First-principles data

[transition-state theory on optB88-vdW//r²SCAN+rVV10] clean TiN(100) surface, reaction [C6H5O3P]H* + Ru(EtCp)2 → [C6H5O3P]Ru(EtCp)* + EtCpH (Ru(EtCp)2 = bis(ethylcyclopentadienyl)ruthenium) at a full inhibitor layer of phenylphosphonic acid (bound by PhPO3H2 → PC6H6O3* + ½ H2; 4.5 per nm²), less one molecule per cell,, 1.78 nm² surface unit cell, gas-phase pressure of 10 Pa (remark: not checked against measurements; with estimated vibrations): Arrhenius activation energy of desorption of the gaseous product (250 °C) = 0.78 eV, log10 of the rate constant of desorption of the gaseous product in s⁻¹ (250 °C) = 10.6
[transition-state theory on optB88-vdW//r²SCAN+rVV10] amorphous HfO2 with 6.7 OH/nm², reaction OH* + Hhfac → hfac* + H2O (Hhfac = hexafluoroacetylacetone (enol)), 1.19 nm² surface unit cell, gas-phase pressure of 10 Pa (remark: r2SCAN+rVV10 missed its lab check on sticking probabilities; one patch of a glass that a learned potential made): log10 of the reaction probability per collision (250 °C) = 0.0
[transition-state theory on rev-vdW-DF2//r²SCAN+rVV10] bare W(110) surface, reaction HfCl4 → HfCl4* (between the inhibitors) at a full inhibitor layer of (dimethylamino)trimethylsilane (bound by SiMe3(NMe2) → SiC5H14N* + ½ H2; 2.0 per nm²), 1.48 nm² surface unit cell, gas-phase pressure of 10 Pa (remark: not checked against measurements; from a constrained structure, not a true saddle; the inhibitors move aside, over an unknown barrier; the top may be a constrained point on the way into the layer; with estimated vibrations): Arrhenius activation energy of the reaction from the adsorbed state (250 °C) = 0.45 eV
[r²SCAN+rVV10] Ru(0001), with a quarter layer of O in hcp hollows (2×2), tricarbonyl(trimethylenemethane)ruthenium adsorbed on a full inhibitor layer of (dimethylamino)trimethylsilane (bound by SiMe3(NMe2) → SiC3H9* + C2H6N*; 1.1 per nm²), less one molecule per cell,, 1.76 nm² cell (remark: not checked against measurements): molecular adsorption energy (negative if bound) = -3.03 eV
[transition-state theory on optB88-vdW//r²SCAN+rVV10] amorphous SiO2 with 4.1 OH/nm², bis(hexafluoroacetylacetonato)copper adsorbed on a full inhibitor layer of (dimethylamino)trimethylsilane (bound by SiMe3(NMe2) + H* → SiC3H9* + C2H7N; 2.8 per nm²), less one molecule per cell,, 1.45 nm² of surface per supercell (remark: not checked against measurements; one patch of a glass that a learned potential made; the slab has a lower form; with estimated vibrations): Arrhenius activation energy of molecular desorption (250 °C) = 1.19 eV, log10 of the rate constant of molecular desorption in s⁻¹ (150 °C) = 4.3, log10 of the rate constant of molecular desorption in s⁻¹ (250 °C) = 7.1, log10 of the rate constant of molecular desorption in s⁻¹ (350 °C) = 8.9